Computed values

r2SCAN meta-GGA run on AsPPd (No. 9), temperature: 300 finished: lattice thermal conductivity in its best direction at 300 K by the Boltzmann equation in r2SCAN = 38.22 W/(m K), mean lattice thermal conductivity with one isotope of each element at 300 K by the Boltzmann equation in r2SCAN = 31.15 W/(m K), share of the heat-carrying phonons' scattering that is by four-phonon collisions at 300 K by the Boltzmann equation in r2SCAN = 11.0 %, free path beyond which half of the heat is carried at 300 K by the Boltzmann equation in r2SCAN = 142.0 nm, lattice thermal conductivity along a at 300 K by the Boltzmann equation in r2SCAN = 23.29 W/(m K), lattice thermal conductivity along b at 300 K by the Boltzmann equation in r2SCAN = 34.23 W/(m K)
r2SCAN meta-GGA run on Mg5ZnSb4 (magnesium zinc antimonide) (No. 156), temperature: 300 finished: lattice thermal conductivity in its best direction at 300 K by the Boltzmann equation in r2SCAN = 1.11 W/(m K), mean lattice thermal conductivity with one isotope of each element at 300 K by the Boltzmann equation in r2SCAN = 1.02 W/(m K), share of the heat-carrying phonons' scattering that is by four-phonon collisions at 300 K by the Boltzmann equation in r2SCAN = 12.0 %, free path beyond which half of the heat is carried at 300 K by the Boltzmann equation in r2SCAN = 5.7 nm, lattice thermal conductivity along a at 300 K by the Boltzmann equation in r2SCAN = 1.11 W/(m K), lattice thermal conductivity along b at 300 K by the Boltzmann equation in r2SCAN = 1.11 W/(m K)
r2SCAN meta-GGA run on K2NaTlZn6O8 (P21), temperature: 300 finished: lattice thermal conductivity in its best direction at 300 K by the Boltzmann equation in r2SCAN = 1.38 W/(m K), mean lattice thermal conductivity with one isotope of each element at 300 K by the Boltzmann equation in r2SCAN = 1.11 W/(m K), share of the heat-carrying phonons' scattering that is by four-phonon collisions at 300 K by the Boltzmann equation in r2SCAN = 12.1 %, free path beyond which half of the heat is carried at 300 K by the Boltzmann equation in r2SCAN = 7.9 nm, lattice thermal conductivity along a at 300 K by the Boltzmann equation in r2SCAN = 0.85 W/(m K), lattice thermal conductivity along b at 300 K by the Boltzmann equation in r2SCAN = 1.12 W/(m K)
r²SCAN+D4 run on molybdenum dioxide (No. 194), temperature: 300 finished: lattice thermal conductivity in its best direction at 300 K by the Boltzmann equation in r2SCAN = 213.75 W/(m K), mean lattice thermal conductivity with one isotope of each element at 300 K by the Boltzmann equation in r2SCAN = 169.23 W/(m K), share of the heat-carrying phonons' scattering that is by four-phonon collisions at 300 K by the Boltzmann equation in r2SCAN = 1.3 %, free path beyond which half of the heat is carried at 300 K by the Boltzmann equation in r2SCAN = 191.1 nm, lattice thermal conductivity along a at 300 K by the Boltzmann equation in r2SCAN = 213.75 W/(m K), lattice thermal conductivity along b at 300 K by the Boltzmann equation in r2SCAN = 213.75 W/(m K)
r2SCAN meta-GGA run on magnesium hexafluorotitanate (No. 148), temperature: 300 finished: lattice thermal conductivity in its best direction at 300 K by the Boltzmann equation in r2SCAN = 4.90 W/(m K), mean lattice thermal conductivity with one isotope of each element at 300 K by the Boltzmann equation in r2SCAN = 4.17 W/(m K), share of the heat-carrying phonons' scattering that is by four-phonon collisions at 300 K by the Boltzmann equation in r2SCAN = 20.6 %, free path beyond which half of the heat is carried at 300 K by the Boltzmann equation in r2SCAN = 4.7 nm, lattice thermal conductivity along a at 300 K by the Boltzmann equation in r2SCAN = 3.78 W/(m K), lattice thermal conductivity along b at 300 K by the Boltzmann equation in r2SCAN = 3.78 W/(m K)
r2SCAN meta-GGA run on CuLi2S2Se2V (No. 3), temperature: 300 finished: lattice thermal conductivity in its best direction at 300 K by the Boltzmann equation in r2SCAN = 6.91 W/(m K), mean lattice thermal conductivity with one isotope of each element at 300 K by the Boltzmann equation in r2SCAN = 3.85 W/(m K), share of the heat-carrying phonons' scattering that is by four-phonon collisions at 300 K by the Boltzmann equation in r2SCAN = 23.8 %, free path beyond which half of the heat is carried at 300 K by the Boltzmann equation in r2SCAN = 58.3 nm, lattice thermal conductivity along a at 300 K by the Boltzmann equation in r2SCAN = 2.22 W/(m K), lattice thermal conductivity along b at 300 K by the Boltzmann equation in r2SCAN = 2.29 W/(m K)
r²SCAN+rVV10 run on AsKS2 (No. 15), temperature: 300 finished: lattice thermal conductivity in its best direction at 300 K by the Boltzmann equation in r2SCAN = 0.59 W/(m K), mean lattice thermal conductivity with one isotope of each element at 300 K by the Boltzmann equation in r2SCAN = 0.53 W/(m K), share of the heat-carrying phonons' scattering that is by four-phonon collisions at 300 K by the Boltzmann equation in r2SCAN = 15.7 %, free path beyond which half of the heat is carried at 300 K by the Boltzmann equation in r2SCAN = 6.8 nm, lattice thermal conductivity along a at 300 K by the Boltzmann equation in r2SCAN = 0.59 W/(m K), lattice thermal conductivity along b at 300 K by the Boltzmann equation in r2SCAN = 0.59 W/(m K)
r²SCAN+rVV10 run on BMoSe3 (No. 164), temperature: 300 finished: lattice thermal conductivity in its best direction at 300 K by the Boltzmann equation in r2SCAN = 66.15 W/(m K), mean lattice thermal conductivity with one isotope of each element at 300 K by the Boltzmann equation in r2SCAN = 62.66 W/(m K), share of the heat-carrying phonons' scattering that is by four-phonon collisions at 300 K by the Boltzmann equation in r2SCAN = 2.7 %, free path beyond which half of the heat is carried at 300 K by the Boltzmann equation in r2SCAN = 139.6 nm, lattice thermal conductivity along a at 300 K by the Boltzmann equation in r2SCAN = 66.15 W/(m K), lattice thermal conductivity along b at 300 K by the Boltzmann equation in r2SCAN = 66.15 W/(m K)
r2SCAN meta-GGA run on Ca2BeN2 (calcium beryllium nitride) (No. 139), temperature: 300 finished: lattice thermal conductivity in its best direction at 300 K by the Boltzmann equation in r2SCAN = 15.53 W/(m K), mean lattice thermal conductivity with one isotope of each element at 300 K by the Boltzmann equation in r2SCAN = 14.97 W/(m K), share of the heat-carrying phonons' scattering that is by four-phonon collisions at 300 K by the Boltzmann equation in r2SCAN = 8.0 %, free path beyond which half of the heat is carried at 300 K by the Boltzmann equation in r2SCAN = 26.0 nm, lattice thermal conductivity along a at 300 K by the Boltzmann equation in r2SCAN = 15.53 W/(m K), lattice thermal conductivity along b at 300 K by the Boltzmann equation in r2SCAN = 15.53 W/(m K)
r2SCAN meta-GGA run on GdRuZnB6 (gadolinium ruthenium zinc boride) (No. 55), temperature: 300 (remark: without scattering by spins) finished: lattice thermal conductivity in its best direction at 300 K by the Boltzmann equation in r2SCAN = 12.84 W/(m K), mean lattice thermal conductivity with one isotope of each element at 300 K by the Boltzmann equation in r2SCAN = 9.46 W/(m K), lattice thermal conductivity along a at 300 K by the Boltzmann equation in r2SCAN = 6.63 W/(m K), lattice thermal conductivity along b at 300 K by the Boltzmann equation in r2SCAN = 5.14 W/(m K), lattice thermal conductivity along c at 300 K by the Boltzmann equation in r2SCAN = 12.84 W/(m K)
r2SCAN meta-GGA run on intermetallic CaTiAu2Sn2 (No. 122), temperature: 300 finished: lattice thermal conductivity in its best direction at 300 K by the Boltzmann equation in r2SCAN = 4.80 W/(m K), mean lattice thermal conductivity with one isotope of each element at 300 K by the Boltzmann equation in r2SCAN = 4.78 W/(m K), share of the heat-carrying phonons' scattering that is by four-phonon collisions at 300 K by the Boltzmann equation in r2SCAN = 6.0 %, free path beyond which half of the heat is carried at 300 K by the Boltzmann equation in r2SCAN = 83.9 nm, lattice thermal conductivity along a at 300 K by the Boltzmann equation in r2SCAN = 4.69 W/(m K), lattice thermal conductivity along b at 300 K by the Boltzmann equation in r2SCAN = 4.69 W/(m K)
r2SCAN meta-GGA run on Ba3GaN3 (barium gallium nitride) (No. 176), temperature: 300 finished: lattice thermal conductivity in its best direction at 300 K by the Boltzmann equation in r2SCAN = 3.29 W/(m K), mean lattice thermal conductivity with one isotope of each element at 300 K by the Boltzmann equation in r2SCAN = 2.34 W/(m K), share of the heat-carrying phonons' scattering that is by four-phonon collisions at 300 K by the Boltzmann equation in r2SCAN = 10.3 %, free path beyond which half of the heat is carried at 300 K by the Boltzmann equation in r2SCAN = 22.5 nm, lattice thermal conductivity along a at 300 K by the Boltzmann equation in r2SCAN = 1.86 W/(m K), lattice thermal conductivity along b at 300 K by the Boltzmann equation in r2SCAN = 1.86 W/(m K)
r2SCAN meta-GGA run on lithium metavanadate (No. 14), temperature: 300 finished: lattice thermal conductivity in its best direction at 300 K by the Boltzmann equation in r2SCAN = 2.33 W/(m K), mean lattice thermal conductivity with one isotope of each element at 300 K by the Boltzmann equation in r2SCAN = 1.63 W/(m K), share of the heat-carrying phonons' scattering that is by four-phonon collisions at 300 K by the Boltzmann equation in r2SCAN = 19.0 %, free path beyond which half of the heat is carried at 300 K by the Boltzmann equation in r2SCAN = 2.9 nm, lattice thermal conductivity along a at 300 K by the Boltzmann equation in r2SCAN = 2.33 W/(m K), lattice thermal conductivity along b at 300 K by the Boltzmann equation in r2SCAN = 1.36 W/(m K)
r²SCAN+rVV10 run on Cs2BeSnTe4 (Fddd), temperature: 300 finished: lattice thermal conductivity in its best direction at 300 K by the Boltzmann equation in r2SCAN = 0.50 W/(m K), mean lattice thermal conductivity with one isotope of each element at 300 K by the Boltzmann equation in r2SCAN = 0.32 W/(m K), share of the heat-carrying phonons' scattering that is by four-phonon collisions at 300 K by the Boltzmann equation in r2SCAN = 19.2 %, free path beyond which half of the heat is carried at 300 K by the Boltzmann equation in r2SCAN = 3.0 nm, lattice thermal conductivity along a at 300 K by the Boltzmann equation in r2SCAN = 0.50 W/(m K), lattice thermal conductivity along b at 300 K by the Boltzmann equation in r2SCAN = 0.23 W/(m K)
r2SCAN meta-GGA run on ZrSnO4 (zirconium tin oxide) (No. 13) finished: lattice thermal conductivity in its best direction at 300 K by the Boltzmann equation in r2SCAN = 14.12 W/(m K)
r2SCAN meta-GGA run on olivine-type GeMg2Se4 finished: lattice thermal conductivity in its best direction at 300 K by the Boltzmann equation in r2SCAN = 3.74 W/(m K)